Simulation summary

Within DFT-r2SCAN, Pt2Zn3Sn2 (P63/mmc) (spin polarisation off) is found to have a volume per atom of 18 A^3/atom.

Within DFT-r2SCAN, CdZnTe2 (I-42d) is found to have a volume per atom of 32 A^3/atom.

YMgAuO3 (C2/m) was studied in DFT-r2SCAN, where its volume per atom equals 17 A^3/atom.

Within DFT-r2SCAN, V5B4 (I4/mmm) is found to have a volume per atom of 10 A^3/atom.